* Cu3Au-type Rh3Hf, (221) slab: r²SCAN E_surf 2.51 J/m²
* In8Zn7BeP8S8 [P1], (111) slab: r²SCAN E_surf 0.66 J/m²
* sillenite AlBi12O20, (110) slab: r²SCAN E_surf 0.50 J/m²
* CsSnTeSe2 [P-1], (1-11) surface: r2SCAN+rVV10 E_surf 0.25 J/m²
* ZnCu2SiTeS3 [Cm], (010) slab: r²SCAN E_surf 0.48 J/m²
* ZnRhTi [P-3m1], (10-10) slab: r²SCAN E_surf 1.82 J/m²
* sinoite (Si2ON2), (110) slab: r²SCAN E_surf 2.03 J/m²
* TcIn7Ag8Te8Se8 [C2], (22-1) slab: r²SCAN E_surf 0.32 J/m²
* Al2CuAgO4 [P-6m2], (21-30) slab: r2SCAN+rVV10 E_surf 1.62 J/m²
* Ta2Be3Al [P63/mmc], (20-21) surface: r²SCAN E_surf 2.74 J/m²
* ZrLi2O3 [C2/c], (101) slab: r2SCAN+rVV10 E_surf 1.09 J/m²
* Sc5Si4 [Pnma], (100) slab: r²SCAN E_surf 1.32 J/m²
* ZnPdMg [Cmcm], (010) slab: r²SCAN E_surf 1.10 J/m²
* Ge2P2Se5 [P-3m1], (10-10) slab: r2SCAN+rVV10 (remark: perhaps lowered by a distortion) E_surf 0.22 J/m²
* Nb3Ni2Si [Fd-3m], (311) surface, no spin: r²SCAN E_surf 2.64 J/m²
* V5C2 [C2/c], (31-1) slab: r²SCAN E_surf 3.10 J/m²
* Ga2CaP2 [P63/mmc], (10-11) slab: r²SCAN (remark: may be polar) E_surf 0.95 J/m²
* MoCr2C [Cmcm], (112) surface, no spin: r²SCAN E_surf 3.09 J/m²
* Hf4Zn2N [Fd-3m], (111) surface: r2SCAN+rVV10 E_surf 2.25 J/m²
* Ni5B2 [C2/c], (310) slab, treated as non-magnetic: GGA-PBEsol E_surf 2.70 J/m²
* Fe2P-type Pd2Ge, (10-11) slab: GGA-PBEsol E_surf 1.49 J/m²
* ordered Cd0.2Zn0.8Te [P3m1], (11-21) slab: r2SCAN+rVV10 E_surf 0.41 J/m²
* KTeF5 [Pbcm], (112) slab: r2SCAN+rVV10 E_surf 0.26 J/m²
* MnFeCo2P2 [Pmc21], (121) surface: r²SCAN E_surf 1.74 J/m²
* Ti2N2F [I4/mmm], (110) surface: r²SCAN E_surf 1.07 J/m²
* Pd7Ca3Si4 [C2/m], (111) slab: r²SCAN E_surf 1.15 J/m²
* Pd2SrAs2 [I4/mmm], (112) slab: r2SCAN+rVV10 E_surf 0.91 J/m²
* CoNd2BaO5 [Immm], (110) slab: r²SCAN (remark: may be polar) E_surf 0.98 J/m²
* ordered Ga0.5Al0.5P [P-4m2], (001) slab: r2SCAN+rVV10 E_surf 1.35 J/m²
* Nd3Au3Sb4 [I-43d], (411) surface: r2SCAN+rVV10 E_surf 1.19 J/m²
* BiLa2Te [I41/amd], (001) slab: r2SCAN+rVV10 E_surf 0.61 J/m²
* Ir2Ni3 [R-3m], (01-15) slab: r²SCAN E_surf 2.18 J/m²